According to r2SCAN+rVV10, VTe4I (P-1, no. 2) has an exfoliation energy of 18.2 meV/Å^2, an E_exfol/atom of 84 meV/atom and an ionisation energy of the monolayer of 5.10 eV.
At the r2SCAN+rVV10 level, ordered SnTe0.5Se1.5 (Pmn2_1, no. 31) shows a single-layer thickness (outermost atoms, center to center) of 3.38 Å, a lattice strain on going from bulk to free-standing monolayer of -0.4 %, a bulk interlayer spacing of 6.33 Å and a minimum interatomic separation between neighbouring layers of 3.72 Å.
At the r²SCAN level, a dilute Mo solute in YMgCu4 (F-43m) (remark: it replaces Cu) shows an enthalpy of solution at saturation of 1.40 eV, a volume change of 6.4 Å³ per solute atom and a magnetic moment of the solute atom of 0.7 μ_B.
At the HSE level, Zr_Ga in monoclinic gallia (remark: shallow levels aren't counted) shows an only stable defect charge of 1 e.
At the HSE level, an orthorhombic calcium hafnium oxide(001) slab (terminated by 2 O, with O beneath, from the bulk band edges) shows an EA of 0.92 eV.
According to r2SCAN with HSE06 band edges, V_Po in LaHPo (P-6m2, no. 187) (in the growth that favours it most) (remark: further charges may be stable) has an E_form (E_F at midgap) of 0.64 eV.
At the HSE level, Ar migration by the interstitial mechanism in YOF (R-3m) (rhombohedral, charge 0) shows a ΔE_m for migration in the (0 0 1) plane of 0.84 eV.
At the r2SCAN+rVV10 level, the (100) surface of In2GeSe4 (C2/m) (ending in half a plane of Ge over Se, from the bulk band edges) shows an EA of 4.62 eV.
According to r2SCAN+rVV10, neutral V_P in KP (potassium monophosphide) (P2_12_12_1, no. 19) (site 4a at 0.09 0.58 0.53, P-rich) has an E_f of 1.72 eV.
At the r2SCAN+U level, an InAlVF6(11-20) slab (P312, no. 149) (F-terminated, with F beneath, from the bulk band edges) shows an E_vac − E_VBM of 4.46 eV.
At the r²SCAN level, a TiFe6Al6(011) slab (Immm, no. 71) (terminated by a half-occupied layer of Fe, with 2 Al beneath) shows a local moment on the iron atoms nearest the surface of 2.83 μ_B.
At the r²SCAN level, a neutral Al vacancy in ScMnAl (Imma) (Al-rich) shows an E_f of 2.51 eV.
At the HSE level, Zn_Cu in AgCuZnSiTe4 (I-4, no. 82) (remark: further charges may be stable) shows a (+1/0) CTL above the VBM of 0.97 eV and a (+1/0) CTL below the CBM of 0.01 eV.
According to r²SCAN, the (10-12) facet of beta-berlinite (aluminum orthophosphate) (O-terminated, with O beneath) has a position of filled surface states above the valence band edge of 2.07 eV, a bulk CBM minus lowest unoccupied surface-state energy of 0.70 eV and a scalar surface stress ½ Tr f (positive if tensile) of 1.2 N/m.
At the r²SCAN level, the Zn_Cu-Zn_Cu associate in cuprite dicopper oxide shows a lowest energy found at a separation of 4.25 Å relative to the nearest-neighbor pair (charge state +2) of 0.00 eV.
At the r2SCAN with HSE06 band edges level, Ca vacancy in BaCa2Si3O9 (P-1) (site 2i at 0.27 0.22 0.49, in the growth that favours it most) (remark: further charges may be stable) shows an E_form at the VBM (q = +2) of 5.77 eV, an E_form at the VBM (q = 0) of 5.26 eV, an E_form at the VBM (q = -1) of 5.30 eV and an E_form at the VBM (q = -2) of 7.44 eV.